Simulation summary

* Al occupying one N lattice site in an orthorhombic-phase Hf₀.₅Zr₀.₅O₂ stack with TiN(111) top and bottom electrodes and excess O at an areal density of 5.6 nm⁻², in the electrode's outer plane at interface 1, at a site bonded to 6 Ti, 6.3×10¹³ per cm²: PBEsol (remark: one site in one model; the defect moves or rebonds away from this site; the oxide holds a little charge at the Fermi level; only its sign was checked against measurements) ΔΦ_e, positive for increasing effective work function 0.01 eV
* *AlHBr → *AlBr + *H on Al₃Ta(110) (Al-terminated): r²SCAN+rVV10//rev-vdW-DF2 (remark: the same calculation in rev-vdW-DF2 missed its lab check; the top lies below the separated reactants or products) activation barrier relative to the adsorbed reactant 0.51 eV
* unimolecular gas-phase decomposition of WF(OH) to WF + OH: ωB97M-V//ωB97X-D3(BJ) (remark: not checked against measurements; a ground state's spin is unsure) energy required to break the bond at T = 0 K 5.60 eV
* Cu (FCC) Sigma 11 (995)/(3̄ 3̄ 13)[11̄0] asymmetric tilt GB: RPBE (remark: the same calculation in r2SCAN missed its lab check; may depend on the cell's size) grain-boundary energy, γ_GB 0.559 J/m²
* gas-phase dissociative ionization e⁻ + ZrCpH → ZrH⁺ + Cp + 2 e⁻: r²SCAN-D4//ωB97X-D3(BJ) (remark: not checked against measurements) thermodynamic energy threshold E_thr at 0 K 11.26 eV
* layered hexagonal (held flat) AlN with La on 25% of the cation sites, stress-free, one quasi-random Al36La12N48 cell: r2SCAN (remark: not checked against measurements) E − E_wz 320.2 meV per formula unit
* amorphous InGaZnO₄ with a low mass density of 4.75 g cm⁻³, O atom (bonded to 2 In and 2 Zn at 2.02 to 2.20 Å), defect-free, quenched sample 7: LAK on r²SCAN geometries (remark: such values missed their lab check; a learned potential made the glass) ¹⁷O QCC (C_Q) 1.88 MHz
* In-Ga-Zn oxide (amorphous, 2:1:1 metal atomic ratio), H atom (of a hydroxyl; nearest O at 0.970 and 2.39 Å; its O has In at 2.20 Å (which has 5 O), In at 2.27 Å (6 O), In at 2.42 Å (6 O)) at interstitial H (charge +1; as a hydroxyl; nearest metals In at 2.6 Å, In at 2.7 Å, In at 2.7 Å, Zn at 2.8 Å and Ga at 3.2 Å): HSE06 on r²SCAN geometries (remark: such values missed their lab check, which had only other elements; a learned potential made the glass) electric quadrupole coupling constant C_Q of the ²H nucleus 0.294 MHz, EFG tensor asymmetry 0.04
* a-SiO₂ with an OH site density of 4.1 sites/nm², reaction O-H* + RuCpEt(CO)2 → O-RuEt(CO)2* + CpH (RuCpEt(CO)2 = dicarbonyl(cyclopentadienyl)(ethyl)ruthenium) at a full inhibitor layer of (dimethylamino)trimethylsilane (bound by SiMe3(NMe2) + H* → SiC3H9* + C2H7N; 2.8 per nm²), 1.45 nm² cell, gas at 10 Pa: transition-state theory on r²SCAN+rVV10 (remark: not checked against measurements; a higher saddle may lie on the way; an unconfirmed saddle; one patch of a glass that a learned potential made; the slab has a lower form; with estimated vibrations) activation energy for reaction out of the adsorbed state from the Arrhenius equation at 250 °C 3.08 eV, log10 of the prefactor of the reaction from the adsorbed state in s⁻¹ at 250 °C 12.0, log10 of the first-order rate constant for reaction of the adsorbed species, in s⁻¹, at 250 °C -17.7, log10 of the reverse rate constant in s⁻¹ at 250 °C 8.1, decadic logarithm of the reaction probability per incident molecule at 250 °C -31.0
* Pca2_1 HfO₂ (010) slab in vacuum (6 cation layers), polar axis c, with 1 HCl taken up on each face per 26 Å² cell: r²SCAN+rVV10 (remark: not checked against measurements) diagonal component of the surface stress tensor along the 5.04 Å cell edge (tension positive) -2.33 N/m, in-plane surface stress normal to the 5.04 Å lattice vector (positive = tensile) -0.71 N/m, absolute in-plane shear surface stress parallel to the 5.04 Å cell edge 0.85 N/m
* alpha-As2Te3 [C2/m], P on Te's site, on the 4i site with 3 As neighbours at a mean 2.80 Å: DD-RSH-CAM + a hydrogenic model with r²SCAN's band mass (remark: spin-orbit coupling matters here, and is left out; not converged with the cell's size; this method missed its lab check) (0/-) level relative to the valence band maximum 0.00 eV, (0/-) level's depth below the conduction band minimum 0.61 eV
* CoSi2, A step (close-packed, with a square microfacet) on the (111) surface, fluorite structure, unreconstructed, terrace ending in a whole Si-Co-Si layer, one layer high, from the vicinal (335) surface with terraces 11.9 Å wide, third lowest-energy edge termination in PBEsol at midway chemical potentials, whose least coordinated atom is Co with 4 neighbours, with 1 fewer Si atom per period than the crystal and its terraces would have, mean over the Si atoms with 6 neighbours within 2.76 Å: PBEsol displacement u_⊥ from the bulk lattice site (normal to the vicinal plane, positive outwards) -0.13 angstrom, average bond length change relative to bulk -2.2 %
* In₂O₃ in the amorphous phase, In atom (bonded to 5 O at 2.08 to 2.23 Å), defect-free, quenched sample 3: r²SCAN with semicore states (remark: such values missed their lab check, which had only other elements; a learned potential made the glass) ¹¹⁵In NQCC (C_Q) -161 MHz
* zircon-type ZrSiO₄, v_O-v_O, in its lowest form at each charge: HSE06 (remark: not checked against measurements) dΔE_f/dε for (001) in-plane biaxial strain (positive in tension), q = +4, ε_F = 0 at the VBM -103 meV/%, formation energy strain slope, uniaxial tension ∥ [100], q = +4, E_F − E_VBM = 0 -49 meV/%
* the gas-phase dissociative ionization e⁻ + CH2Br2 → CHBr2 + H⁺ + 2 e⁻: r²SCAN-D4//ωB97X-D3(BJ) thermodynamic energy threshold E_thr at 0 K 17.49 eV
* bare molybdenum(110), reaction Ru(tmm)(CO)3 → C7H5O3Ru* + H* (by C-H scission; Ru(tmm)(CO)3 = tricarbonyl(trimethylenemethane)ruthenium), 1.12 nm² cell: RPBE//r²SCAN+rVV10 (remark: not checked against measurements) energy of the adsorbed products relative to the separated reactants -2.84 eV
* bare, unpassivated (100) MgO, C atom (bonded to 3 H and C) of intact adsorbed acetic acid, coverage 0.71 per nm²: PBEsol ΔSCF on r²SCAN+rVV10 geometries (remark: at best metastable, as a reacted form is lower) E_B(C 1s) (adsorbate-free surface E_vac = 0, calibrated to one experimental line) 290.82 eV
* non-crystalline In-Zn oxide of metal composition In:Zn = 1:3, Zn atom (bonded to 4 O; 2.47 Å from the defect) at interstitial H (charge +1; as a hydroxyl; nearest metals Zn at 2.5 Å, Zn at 2.5 Å, Zn at 2.6 Å, Zn at 2.6 Å and Zn at 2.6 Å): HSE06 on r²SCAN geometries (remark: such values missed their lab check; a learned potential made the glass; includes a lasting rearrangement of the glass) C_Q(⁶⁷Zn) 26.7 MHz
* La in place of Ga at the 180° domain wall on (21-30) in wurtzite GaN, an IDB* with a kink every 2½ cells, whose step moves those kinks, charge 0, one defect per 87 Å² of wall: r²SCAN on r²SCAN+rVV10 geometries (remark: not checked against measurements) energy barrier for the DW to step through the point defect, easy direction of motion 0.815 eV, harder-direction activation barrier for a domain-wall step across the defect 0.843 eV, overall energy barrier for the domain wall to pass the defect, easier direction 1.327 eV, maximum cumulative energy rise as the domain wall passes the defect, harder direction 1.410 eV, pristine-wall migration barrier for the same area of wall 1.135 eV
* zinc blende GeSi, Gd at the Ge position: r2SCAN non-4f unpaired-electron count for net charge +1 0.0, non-4f unpaired-electron count for net charge 0 1, non-4f unpaired-electron count for net charge -1 0.0
* non-crystalline In-Zn oxide of metal composition In:Zn = 1:5, O atom (bonded to 1 In and 3 Zn at 1.91 to 2.16 Å), defect-free, quenched sample 2: HSE06 on r²SCAN geometries (remark: such values missed their lab check; a learned potential made the glass) ¹⁷O QCC (C_Q) -1.71 MHz
* aqueous cleavage of the Si-N bond of Si(SiH3)(NH2)2-NHSiH3 (a cluster model of silicon-rich nitride) by acid hydrolysis with H3O⁺, 3 further explicit waters, etchant at 1 mol/L, associative path: LC-ωPBE-D3(BJ)/SMD//B3LYP-D4 (remark: this method missed its lab check; in ωB97M-V/SMD it lies below a neighboring minimum, so is no barrier from that side) relative free energy of the second transition structure (H transfer) at 25 °C, with the sum of the isolated reactants set to zero -12.6 kJ mol⁻¹, G_rel of the 3rd TS (H transfer, T = 25 °C, zero at separated reactants) -1.3 kJ mol⁻¹
* complex of one Hf-site Al dopant and one O vacancy at the (011)-oriented head-to-tail 90° domain wall of polar orthorhombic Hf₀.₅Zr₀.₅O₂ (Pca21), a twin that exchanges b and c, by the operation (a,c,b), cations ordered in planes that alternate along a, charge +1, defect at (0, 0, 0) and (0.25, -0.25, -0.25) of the non-polar parent's cell, 3-fold O site, one defect per 75 Å² of wall: PBEsol on r²SCAN+rVV10 geometries (remark: not checked against measurements; the periodic cell distorts the wall's potential step; the wall slides freely from some places; uncorrected for its images' field, which can attract the wall) energy of attraction between the defect and the domain wall (negative if they repel) 0.700 eV
* missing Si atom near the interface of SiO₂ on the polar faces of 4H-SiC, 1.3 Å into the 4H-SiC from interface 2, the C face, (000-1), of 4H-SiC against SiO2, at a site bonded to 4 C, Fermi level at the VBM of 4H-SiC, against Si: HSE06 (remark: one site in one model; the defect moves or rebonds away from this site; not checked against measurements) defect formation energy in charge state +2 0.04 eV, defect formation energy in charge state +1 1.23 eV, defect formation energy in charge state 0 3.85 eV, defect formation energy in charge state -1 6.33 eV, defect formation energy in charge state -2 9.82 eV